Calculated properties

At the r²SCAN ΔSCF level, an O atom (neighbours Zn at 1.83 Å (which has 3 O), Zn at 1.94 Å (4 O), In at 2.03 Å (5 O)) in low-density non-crystalline InGaZnO4 (mass density 4.75 g/cm³) (non-defective cell, melt-quench realization 2) (remark: not checked against measurements; a learned potential made the glass) shows a core-level O 1s binding-energy shift (relative to its element's mean in the defect-free film) of -0.63 eV.